Calculated properties

According to DFT-r2SCAN, a Si dangling bond (three O back bonds) near the SiO2/Si(001) interface (model 3) (3.6 Å into the amorphous SiO2 from interface 2, total charge 0, reaction: Si• + H2O → Si-OH + H) (remark: one path at one site in one model; the bonds that change differ from those named; the products have a lower arrangement; not checked against measurements) has a FS energy referenced to the separated reactants, neutral dangling bond and gas-phase H2O of -0.71 eV.
At the HSE06 ΔSCF on r²SCAN+rVV10 geometries level, a Cl atom (bonded to Ti, and to Al of the surface; one of 2 alike) of intact adsorbed TiCl4 on AlN(0001) with 3/4 ML of F (1 ML = one per top-layer Al atom) (1.00 nm⁻² coverage) (remark: not checked against measurements; the slab has an unscreened polarization field; a bond of the surface opens) shows a chemical shift ΔE_b of the chlorine 2p3/2 binding energy relative to chlorine bonded to titanium in TiCl4 vapour of -0.49 eV.
At the HSE06-D3(BJ)//r²SCAN+rVV10 with a ωB97M-V cluster correction level, the etch step (*Ge)SiH(OH)2 + HF(g) + H2O(g) → *GeH + H2O(g) + SiHF(OH)2(g) (HF breaking the last Si-Ge back bond, with H2O as the proton's relay) on H-Ge(111) surface with each top Ge atom singly terminated (periodic slab with a lateral area of 1.25 nm²) (remark: not checked against measurements) shows a combined adsorption energy E_ads of both molecules in the pre-reaction complex (negative if favourable) of -1.01 eV, a ΔE_rxn with reactants and products at infinite separation of -1.21 eV, a relative energy of the adsorbed product state (separated reactants = 0) of -1.88 eV and a ΔE for desorbing both volatile reaction products of 0.67 eV.
According to r²SCAN+rVV10, the reaction O(surface) + Cl2(g) → 2 Cl(surface) + 1/2 O2(g) on previously adsorbate-free (110) face of rutile-structure GeO2 in which 2 chlorine atoms take the place of each of 2.8 oxygen atoms per nm² (lateral cell area of 1.07 nm²) (remark: not checked against measurements; sensitive to the slab's thickness) has an average ΔE of reaction over the coverage range from zero to the present coverage of -0.56 eV.
According to DD-RSH-CAM, interstitial Au (Au_i) in HfZrO4 [P-1] (atomically ordered alloy) (remark: a lower state may be missing; spin-orbit coupling matters here, and is left out; the carriers may be the host's own; less sure for a partly filled d or f shell; this method missed its lab check) has a (3+/1+) thermodynamic transition level above the valence band edge of 2.82 eV, a (3+/1+) thermodynamic transition level below the conduction band edge of 3.71 eV, a (1+/1−) thermodynamic transition level above the valence band edge of 4.58 eV and a (1+/1−) thermodynamic transition level below the conduction band edge of 1.95 eV.
According to DD-r²SCAN, Al on Si's site next to a vacancy of C in 4H-SiC [P63mc] (on the hexagonal site of C and the quasi-cubic site of Si, net spin 1 μB at charge 0 and 0 μB at charge -1) (remark: the spin is unsure; a lower electronic state was found; such values missed their lab check) has a structural relaxation energy of the q = 0 state from the atomic positions of the q = -1 state of 0.61 eV, a Huang–Rhys S of the final charge state 0 after a vertical transition at the geometry of charge state -1 of 15, an effective phonon energy at charge 0, 0/-1 configuration coordinate of 37 meV, a structural relaxation energy of the q = -1 state from the atomic positions of the q = 0 state of 0.49 eV, a Huang–Rhys S of the final charge state -1 after a vertical transition at the geometry of charge state 0 of 11 and an effective phonon energy at charge -1, 0/-1 configuration coordinate of 38 meV.
According to DFT-PBEsol, the band of the O-H stretch of OH bonded to two Hf (4 modes per cell) on hydroxylated monoclinic HfO2(001), with 7.6 bridging OH per nm² (1.1 nm² cell) (remark: not checked against measurements; rough, from few k-points) has an in-plane IR intensity per cell (x + y) of 260 km/mol.
At the ωB97X-D3(BJ) level, the gas-phase ligand exchange Ir(Me-amd)(CO)2 + Si2H6 → IrH(CO)2 + CH3NC(CH3)N(CH3)SiH2SiH3 (Me-amd: N,N'-dimethylacetamidinate) shows a reacting Ir-N bond length in reactant 1 of 2.08 Å, a BO_Mayer(Ir–N) of the reacting bond in reactant 1 of 1.02, a Hirshfeld charge of Ir in the first reactant of 0.06 e, a R_Si–H (reacting bond in reactant 2) of 1.49 Å, a MBO(Si–H) for the reacting bond in the second reactant of 0.95 and a reaction-site Si charge in the second reactant from Hirshfeld population analysis of 0.2 e.
According to HSE06-D3(BJ)//r²SCAN+rVV10, the etch step (*O)2Si(OH)2 + H2O(g) + H2O(g) → (*O)Si(OH)3 + *OH + H2O(g) (H2O breaking the Si-O back bond, with a second H2O as the proton's relay; once the site has reacted with 1 H2O) on α-cristobalite SiO2(101) surface with 4.9 NH2 groups per nm² (periodic slab with a lateral area of 1.63 nm²) (remark: the surface is metastable, as it has a lower form) has a calculated HOMO–LUMO gap of the thin slab before the step, including surface states of 6.26 eV, a slab valence band maximum (VBM) including surface states, relative to vacuum, before reaction of -7.06 eV, an E_LUMO (slab, before reaction, vs. vacuum) of -0.81 eV, a calculated electronic gap of the thin slab model at the TS geometry, counting surface states of 5.61 eV, a calculated thin-slab band gap including surface states after the reaction step and removal of any gaseous product of 5.84 eV and an E_HOMO of the reacted slab (E_vac = 0, any gas product removed) of -6.78 eV.
At the DFT-r2SCAN level, a Ga atom (bonded to 4 O; 3.53 Å from the defect) (the higher in coupling of 2 such) at an O vacancy (charge +2; the missing O was bonded to 4 Ga; nearest metals Ga at 2.1 Å, Ga at 2.1 Å, Ga at 2.3 Å, Ga at 2.4 Å and Ga at 3.1 Å) in Ga2O3 with an amorphous structure (remark: such values missed their lab check; a learned potential made the glass) shows a C_Q (e²qQ/h) of ⁷¹Ga of 16.5 MHz and an electric field gradient asymmetry parameter of 0.64.
At the r²SCAN with HSE06 band edges level, Ba on Ga's site in GaAl3P4 [P-43m] (an ordered alloy) (remark: such peaks were too low in GaN; this method missed its lab check on levels) shows an emission peak energy for radiative electron capture in charge state 0 of 0.93 eV.
According to harmonic transition-state theory on RPBE//rev-vdW-DF2, the reaction Ru(chd)(CO)3* → Ru(CO)3* + chd* on Ru(10-15) precovered with 5.9 O per nm² (1.69 nm² cell, chd: 1,3-cyclohexadiene) (remark: a ligand is bound by another atom than usual; the layer rearranges into a higher form than its reference, and a lower one may exist; an adsorbed state may be short-lived; the barrier may be far too high, as the path may not begin at the reactant's lowest pose; the search may have missed a lower arrangement of the layer; DFT didn't follow the whole path; may be too fast, as any rise to the separated fragments isn't counted; the reactant is unbound in this method, so this means little) has a log10 k_f(200 °C) in s⁻¹ of 1.3, a log10 k_f(300 °C) in s⁻¹ of 3.6 and a log10 k_f(400 °C) in s⁻¹ of 5.2.
At the HSE06-D3(BJ)//r²SCAN+rVV10 level, the reaction O-H* + TaCl5 → O-TaCl4* + HCl (first ligand exchange) on monoclinic ZrO2(-111) with a bridging hydroxyl coverage of 4.5 OH/nm² (1.33 nm² slab cell) (remark: not checked against measurements) shows an energy of the separated products relative to the separated reactants of -2.95 eV and a ΔE_rxn from the separated reactants to the separated products, at the most favourable site found of -3.02 eV.
At the optB86b-vdW on r²SCAN geometries level, Pt on Ti's site in Ti2AlC [P63/mmc] (remark: not checked against measurements) shows a dissolution energy of Pt with elemental bulk Pt and Ti as reference states of 1.62 eV.
According to HSE06 on r²SCAN geometries, an O atom (bonded to 4 In; 3.56 Å from the defect) at interstitial H (charge -1; as a hydroxyl; nearest metals Zn at 2.4 Å, In at 2.6 Å, In at 2.6 Å, In at 2.7 Å and In at 2.9 Å) in indium zinc oxide (amorphous, 5 In per 1 Zn) (remark: such values missed their lab check; a learned potential made the glass; metals trap two of the electrons, and in HSE06 such forms are almost never as stable as charge +1; includes a lasting rearrangement of the glass) has a NQCC C_Q for ¹⁷O of -2.48 MHz.
According to DFT-r2SCAN, interstitial Au (Au_i) in wurtzite BeO [P63mc] (remark: the spin is unsure; a lower state may be missing) has a number of unpaired electrons per defect of charge +4 of 1, a number of unpaired electrons per defect of charge +3 of 0.0, a number of unpaired electrons per defect of charge +2 of 1, a number of unpaired electrons per defect of charge +1 of 0.0, an on-site magnetic moment of Au in the +4 charge state, integrated over the PAW sphere of 0.37 Bohr magnetons and an on-site magnetic moment of Au in the +2 charge state, integrated over the PAW sphere of 0.47 Bohr magnetons.